Computed values

- MgIr3Ga2 (P4/mmm), (100) surface, ending in half a plane of MgGa2 over 3 Ir: DFT-r2SCAN mean tensile surface stress (τ11 + τ22)/2 2.6 N/m
- 3R-molybdenum sulfoselenide (R3m, No. 160): r2SCAN+rVV10 with HSE06 band edges p-type doping limit above the VBM -1.41 eV, n-type doping limit below the CBM -0.73 eV
- orthorhombic Ti2Rb3Cl9 (Cmc21, No. 36), (021) surface, outermost layer Cl, subsurface Rb: r2SCAN+U+rVV10 avg. surface energy γs 0.24 J/m^2, energy of occupied surface states above the valence band maximum 0.36 eV, unoccupied surface-state position below the conduction band edge 0.29 eV, mean direction-averaged surface stress (tensile positive) -0.1 N/m
- monoclinic iron thiochromite (C2/m, No. 12), (20-1) surface, outermost layer S, subsurface Cr: DFT-r2SCAN mean tensile surface stress (τ11 + τ22)/2 0.6 N/m
- rhombohedral SmNaSe2 (R-3m, No. 166), Vac(Na) center, growth conditions giving the lowest defect formation energy: r2SCAN+rVV10 with HSE06 band edges (remark: further charges may be stable) formation energy with the Fermi level at midgap 0.56 eV
- monoclinic BiAs3S6 (P21/m, No. 11), (001) surface, outermost layer S, subsurface As, S and As, from the bulk band edges: DFT-HSE06 IP 5.69 eV
- orthorhombic Rh2BaGe4S6 (Pbca, No. 61), (100) surface, outermost layer S, subsurface Ge: DFT-r2SCAN energy of occupied surface states above the valence band maximum 0.47 eV, unoccupied surface-state position below the conduction band edge 0.59 eV, mean tensile surface stress (τ11 + τ22)/2 0.2 N/m
- monoclinic SnZnCu2Te3Se (Cm, No. 8), (001) surface, outermost layer a half-occupied layer of Cu, subsurface 2 Te: r2SCAN+rVV10 work function φ 4.57 eV
- rhombohedral MgTi2P3O12 (R-3c, No. 167), (10-14) surface, outermost layer O, subsurface TiO: DFT-r2SCAN mean tensile surface stress (τ11 + τ22)/2 0.8 N/m
- monoclinic ordered Hf0.5Zr0.5O2 (Pc, No. 7), Ta(Hf)-F(O) complex, ordered arrangement of the alloy atoms: PBE0 (remark: F_O–Ta_Hf(-6) may not be converged; some electrons of F_O–Ta_Hf(-6) may be the host's own) E(2-/6-) - E_VBM 5.84 eV
- rhombohedral MoCa3O6 (R-3, No. 148), (01-12) surface, outermost layer CaO2, subsurface Ca: DFT-r2SCAN mean tensile surface stress (τ11 + τ22)/2 -0.5 N/m
- HfSiO4 (I41/amd), F on O's site next to La on Hf's site: PBE0 (remark: the host may rearrange around F_O–La_Hf(-2)) E(0/2-) - E_VBM 6.21 eV
- cubic Hf3N4 (I-43d), interstitial Li: r2SCAN with HSE06 band edges E(+/0) - E_VBM 1.94 eV, E_CBM - E(+/0) 0.00 eV
- AgBi2F12 (P-1), (100) surface, ending in F over 2 F: r2SCAN+rVV10 mean tensile surface stress (τ11 + τ22)/2 0.2 N/m
- SnTe (Pnma), Co on Sn's site: DFT-HSE06 E(0/-) - E_VBM 0.42 eV, E_CBM - E(0/-) 0.04 eV
- cubic FeSi64 (P-43m, No. 215), (110) surface, outermost layer 16 Si, subsurface 16 Si and FeSi16, from the bulk band edges: DFT-HSE06 electron affinity 4.40 eV
- monoclinic IrSiSe (P21/c, No. 14): DFT-r2SCAN distance to the convex hull 0.0 meV per atom, E_coh 5.42 eV per atom, density 9.55 g/cm³, formation energy with SOC -0.630 eV per atom
- triclinic C17H9Cl2NO3Pb (P-1, No. 2), (100) surface, outermost layer Cl, subsurface H, from the bulk band edges: DFT-HSE06 electron affinity 4.02 eV
- alpha-quartz germanium oxide (P3121, No. 152), H(i)-Si(Ge) complex: PBE0 (remark: the host may rearrange around Si_Ge–H_i(-1)) E(+/-) - E_VBM 5.16 eV
- tetragonal Th2BiN2 (I4/mmm, No. 139), migration of the N interstitial, path: the easiest: r2SCAN on a learned potential's paths migration barrier Em 0.51 eV
- Ni3Mg2Si Laves phase, (01-12) surface, outermost layer Mg, subsurface 2 Ni and, on the other side, outermost layer NiSi, subsurface Mg: DFT-r2SCAN avg. surface energy γs 1.90 J/m^2, mean direction-averaged surface stress (tensile positive) 1.5 N/m
- wurtzite gallium(III) nitride (P63mc, No. 186), Si(Ga) center: r2SCAN with HSE06 band edges (remark: further charges may be stable) E(+/0) - E_VBM 3.17 eV, E_CBM - E(+/0) 0.03 eV [experiment: GaN (P63mc): defect level below the conduction band 30 meV, or 0.03 eV (for Si, shallow donor, Ga site, approximate), defect level below the conduction band 30 meV (for Si, donor, Hall effect and photoluminescence)]
- zinc-blende gallium(III) arsenide (F-43m, No. 216), Ga(As)-As(Ga) complex: DFT-HSE06 E(+/0) - E_VBM 0.14 eV, E_CBM - E(+/0) 1.21 eV, E(0/2-) - E_VBM 1.11 eV, E_CBM - E(0/2-) 0.24 eV
- monoclinic strontium yttrium tantalate (P21/c, No. 14), Vac(Ta) center: r2SCAN with HSE06 band edges no-phonon line energy for electron trapping by the defect in charge state -1 2.88 eV, relaxation energy E_rel (electron capture, initial charge -1) 2.96 eV